Calculated properties

- O vacancy in amorphous Ga–Zn–O with a cation ratio Ga:Zn of 5:1: HISS (remark: a learned potential made the glass; not checked against measurements) standard deviation over sites of the lowest single-hop vacancy migration barrier, charge +2 0.52 eV